{"compound": "monoclinic Ge2Si4W3", "space_group": "#8", "system": "(100)-plane biaxial strain: +2.25%", "method": "PET-OMat-S (machine-learned potential)", "strain energy per atom [meV/atom]": 19.91, "mean in-plane stress σ_∥ (positive = tensile) [GPa]": 9.500}
{"compound": "hexagonal NbScSe2Te2", "space_group": "#187", "method": "vdW-DF-cx", "DOS near E_F (about ±0.2 eV) [states/eV per atom]": 0.992}